Computed values

W3Se5S, isolated sheet; GGA-PBE (remark: doubtful); EA 3.5 eV
MnCoSiO4 (Pnma); PBE+U; volume per atom 11 Å^3/atom